DFT results

At the r2SCAN+U level, monoclinic Cu2NiGeO4 (P2/m) shows an average self-force constant of Cu of 168 N/m, an average self-force constant of Ni of 245 N/m, an average self-force constant of Ge of 396 N/m and an average self-force constant of O of 264 N/m.
At the r2SCAN+U and HSE06 level, In2V2O7 (Cm) shows a maximum longitudinal piezoelectric modulus e of 1.53 C/m2, a longitudinal d_max of 8.1 pC/N, a max. piezo charge constant d (shear mode) of 8.6 pC/N, an absolute value of the hydrostatic piezoelectric charge coefficient of 4.5 pC/N, a maximum longitudinal piezoelectric voltage coefficient g33* of 24.2 mV m/N and a largest squared thickness coupling factor of 2.8 %.